Formula; Symmetry; Method; Result
InNb2Ru3; P4/mmm, #123; r²SCAN; "average net Bader charge per Nb atom 1.24 e; average net Bader charge per Ru atom -0.98 e; average net Bader charge per In atom 0.46 e"
WCo; P63/mmc; r²SCAN; "average net Bader charge per W atom 0.36 e; average net Bader charge per Co atom -0.36 e"
O12Rb2SnW3; C2, #5; r²SCAN; "average net Bader charge per Rb atom 0.92 e; average net Bader charge per Sn atom 2.66 e; average net Bader charge per W atom 3.14 e; average net Bader charge per O atom -1.16 e"
Ba3P3Zn; Cmce, #64; r2SCAN+rVV10; "average net Bader charge per Ba atom 1.32 e; average net Bader charge per Zn atom 0.45 e; average net Bader charge per P atom -1.47 e"